Formula & Symmetry & System & Theory & Remark & Result \\
\hline
titanium disilicide (TiSi2) & Fddd & hafnium incorporated on the silicon sublattice (HfSi) & RPBE on r2SCAN geometries & not checked against measurements & solution energy of Hf relative to bulk Hf and bulk Si 1.34 eV \\
an extra Co atom in amorphous Si2N2O & - & charge 0, mean over cells' lowest sites & r2SCAN & not checked against measurements; a learned potential made the glass; the guest binds to a flaw of the glass in some cells; the glass settled further in some cells & dissolution energy relative to bulk Co 1.73 eV; incorporation energy relative to an isolated Co atom -2.90 eV \\